{"formula": "Cs2LiGa3F12", "sg": "R-3m", "xc": "r²SCAN", "NN Ga–F separation [Å]": 1.82, "NN Li–F separation [Å]": 2.03, "NN Cs–F separation [Å]": 3.08}
{"formula": "La3Pt6Zn2", "sg": "Im-3m", "xc": "r²SCAN", "electron occupation of the 3d subshell per zinc atom": 10, "centroid of the occupied Zn 3d PDOS (E_F = 0) [eV]": -7.44}
{"formula": "PbHf(AsO4)2", "sg": "C2/m", "xc": "r²SCAN", "NN As–O separation [Å]": 1.65, "NN Hf–O separation [Å]": 2.02, "NN Pb–O separation [Å]": 2.57}
{"formula": "NbPd2Se3", "sg": "P21/m", "xc": "r²SCAN+rVV10", "⟨ε_2^inter⟩ (800–2500 nm)": 12}